Computed values

DFT-PBEsol predicts that a (010) slab of BeZn$_3$SeTe$_3$ (space group Cm, no. 8) (film thickness 8.3 Å) has a computed direct band gap of 2.068 eV.

DFT-HSE06 predicts that LaRh$_2$O$_6$ (space group P$\bar{3}$1m, no. 162) has a magnetization M of 0.3 μ_B/atom.

DFT-r2SCAN gives Cs$_2$MgCdSb$_2$ (space group P$\bar{4}$m2, no. 115) an elastic stiffness c44 of 7.19 GPa, a ν$_{VRH}$ of 0.252, a longitudinal sound velocity v$_l$ (polycrystalline) of 2.668 km/s, a shear sound speed (polycrystalline) of 1.536 km/s and a Debye temperature (elastic) of 152.7 K.

DFT-r2SCAN predicts that the (11-20) surface of AgZn2Ga (space group R3m) (5.8 Å film) (remark: doubtful) has a WF of 4.3 eV.

DFT-HSE06 gives MnAu6CdAg (space group Cm) a formation enthalpy of -0.2 eV atom⁻¹.

HISS predicts that a (101) slab of HfTa$_4$Si$_3$ (space group I4/mcm, no. 140) (film thickness 9.0 Å) has a computed band gap of 0.0 eV.

DFT-r2SCAN predicts that NiAgCu$_2$ (space group R3m, no. 160) (remark: doubtful: it includes the strain energy of another functional's geometry) has a formation enthalpy of 0.2 eV atom⁻¹.

DFT-HSE06 predicts that a (10$\bar{1}$1) slab of BaBi$_2$O$_6$ (space group P$\bar{3}$1m, no. 162) (film thickness 7.4 Å) has a surface formation energy of 0.6 J/m2.

DFT-PBEsol predicts that a (110) slab of CsAlSe$_2$ (space group Ama2, no. 40) (film thickness 8.3 Å) has a valence band maximum below the vacuum level of 5.1 eV.

DFT-HSE06 predicts that the (100) surface of YScIn2N4 (space group I-4m2) (11.8 Å film) has an electron affinity (EA) of 2.5 eV.

DFT-r2SCAN gives a thin film exposing the (10$\bar{1}$0) face of La$_6$AlSb$_2$ (≈7-Å-thick layer with the outermost La substituted by Lu, indices in the ordered crystal's lattice basis) a WF of 3.1 eV.

DFT-HSE06 predicts that a (11$\bar{2}$0) slab of CaYCu$_2$Ge$_2$ (space group P$\bar{3}$m1, no. 164) (film thickness 8.4 Å) (remark: doubtful: it includes the strain energy of another functional's geometry) has a surface formation energy of 1.3 J/m2.